DFT results

Task: estimate the optB86b-vdW result for Pt5Zn4Ga in Cmmm.
Answer: atomic volume 14.4 Å³ per atom

Task: estimate the DFT-HSE06 result for Sn2B3N3F4 in P1.
Answer: atomic volume 15.6 Å³ per atom

Task: estimate the DFT-r2SCAN result for NaCa₃Ni₄H₁₂ in Im3̄m.
Answer: atomic volume 8.4 Å³ per atom

Task: estimate the DFT-r2SCAN result for Ag2CdSnTe4 in I-4.
Answer: atomic volume 34.0 Å³ per atom

Q: What does r2SCAN+U give for Rb₄Cu₂HgO₄ in C2/m?
A: The atomic volume is 22.7 Å³ per atom.

Task: estimate the r2SCAN+rVV10 result for ZnSiAs₂ (zinc silicon arsenide) in I2₁2₁2₁.
Answer: atomic volume 21.2 Å³ per atom

Task: estimate the DFT-r2SCAN result for Bi3SbAs2 in Cm.
Answer: atomic volume 30.4 Å³ per atom

Task: estimate the DFT-r2SCAN result for CsHo₂Te₃ in P6₃/mmc.
Answer: atomic volume 35.1 Å³ per atom